formula; space group; system; method; remark; result
TiN; Fm-3m; Cr migration by the interstitial mechanism; r²SCAN; not checked against measurements; "3D migration barrier 0.62 eV; dissolution energy of Cr at the rate-limiting saddle point (reference: bulk chromium) 8.57 eV"
TaC; Fm-3m; free-standing 0.63 nm thick (110) film, 4 atomic layers, 300 K, current along [1-10]; r²SCAN; not checked against measurements; "width-normalised ballistic conductance for a chemical potential shift of -0.2 eV 6.28 G₀/nm; width-normalised ballistic conductance for a chemical potential shift of -0.1 eV 6.27 G₀/nm; width-normalised ballistic conductance for a chemical potential shift of +0.1 eV 5.74 G₀/nm; width-normalised ballistic conductance for a chemical potential shift of +0.2 eV 5.56 G₀/nm"
amorphous In-Ga-O with In:Ga = 1:2; -; "O atom (bonded to 1 In and 2 Ga; 2.83 Å from the defect) at an O vacancy holding two H (charge 0; as two H on metals; the missing O was bonded to 2 Ga; nearest metals Ga at 1.7 Å, Ga at 1.9 Å, Ga at 2.6 Å, In at 3.4 Å and In at 3.5 Å)"; r²SCAN; "not checked against measurements; a learned potential made the glass; includes a lasting rearrangement of the glass; with the core hole its sign may differ"; "initial-state O 1s core-level binding energy shift relative to the O average in the defect-free film -0.05 eV; initial-state oxygen 1s core-electron binding energy minus that of the same atom without the defect -0.06 eV"
orthorhombic Ni2Si; Pnma, #62; He_i, most favorable site, He coordination: 2 Ni, host Ni off-lattice; r²SCAN; -; "lowest of the three local vibrational mode energies of He (host atoms fixed) 67 meV; energy quantum of the second-highest of the three localised helium vibrations with the host held fixed 70 meV; vibrational quantum hν of He in a rigid host (stiffest of three modes) 111 meV"
gas-phase reaction MoH2Cp2 + Si(OH)(NH2)3 → MoH2(OSi(NH2)3)Cp + CpH; -; "second reactant: a molecular model of a silanol on nitride; surface modeled: silicon nitride"; ωB97X-D3(BJ); another of the model's groups binds in the highest saddle, which may lie too low; ZPE correction to the singlet barrier height measured from the isolated reactants -7.0 kJ mol⁻¹
zinc blende SiC; -; Pt_Si, lowest-energy configuration for each charge state; HSE; "the spin is unsure; not checked against measurements"; "(+1/0) charge transition level above the VBM at -1.5% hydrostatic volume change 1.232 eV; (+1/0) charge transition level above the VBM at +1.5% hydrostatic volume change 1.204 eV; defect level (+1/0) above Ev with -2% biaxial strain in the (001) plane, in the energetically preferred orientation 1.227 eV; defect level (+1/0) above Ev with +2% biaxial strain in the (001) plane, in the energetically preferred orientation 0.965 eV; thermodynamic transition level (+1/0) relative to the valence band maximum, uniaxial stress along [110] giving -1% strain, energetically preferred orientation 1.165 eV; thermodynamic transition level (+1/0) relative to the valence band maximum, uniaxial stress along [110] giving +1% strain, energetically preferred orientation 1.174 eV"
InN(0001)-(2×2) with N_ad atoms on an otherwise H-covered surface; -; reaction C2H5* + H* → C2H6(g) (recombinative desorption) at an adatom and the nearest rest atom (N-C2H5 and In-H), 1.30 nm² slab cell; rev-vdW-DF2//r2SCAN+rVV10; r2SCAN+rVV10 missed its lab check on barriers; "activation barrier 3.62 eV; reverse barrier from the adsorbed products 2.29 eV"
α-cristobalite SiO2(101) with a single-silanol surface concentration of 4.9 × 10¹⁴ cm⁻²; -; "reaction O-GaEt2* + H2O2 → O-GaEt(OOH)* + C2H6 (co-reactant's ligand exchange; following O-H* + GaEt3 → O-GaEt2* + C2H6; the grafted Ga is bonded to one O and one OH of the surface), periodic cell with a 1.63 nm² cross section"; HSE06-D3(BJ)//r2SCAN+rVV10; -; "calculated thin-slab Eg including surface states prior to reaction 5.45 eV; vacuum-referenced highest occupied level of the unreacted slab -6.72 eV; vacuum-referenced LUMO level of the slab prior to the reaction -1.28 eV; calculated thin-slab band gap including surface states at the transition state 6.27 eV; calculated thin-slab Eg including surface states after reaction and desorption of any gaseous byproduct 5.68 eV; energy of the slab's highest occupied state with respect to vacuum after reaction and desorption of any gaseous byproduct -7.23 eV"
perovskite SrZrO3 with 1 substitutional Zn_Zr and 1 V_O in 8 formula units; -; most favorable arrangement found, P1 symmetry, no external stress; DD-PBE0 on r2SCAN+rVV10 geometries; not checked against measurements; calculated band gap 4.29 eV
layered hexagonal (held flat) Al0.75Sc0.25N with compensating vacancies on 2.08% of the cation sites and on 2.08% of the N sites; -; unstressed, disorder represented by a single Al35Sc12N47 quasirandom cell; r²SCAN; not checked against measurements; relative energy (wurtzite phase = 0) 93.0 meV per formula unit
non-polar orthorhombic (Pbcn) Hf0.5Zr0.5O2 with Se on 1.56% of the anion sites; -; stress-free, one quasi-random Hf16Zr16O63Se cell; r2SCAN+rVV10; -; "effective coordination number of Se 3.9; mean bond length around Se 2.581 Å"
GaAs; F-43m, #216; ordered alloy with silicon at a site fraction x = 1/8 on the arsenic sublattice, neutral Ga8As7Si supercell, space group F-43m, (111)[11-2] shear, all other stress components relaxed; r²SCAN; -; "d(Ga–As) of the most stretched bond at shear strain γ = 38.5% 2.591 Å; d(Ga–As) of the most stretched bond at shear strain γ = 42% 2.613 Å"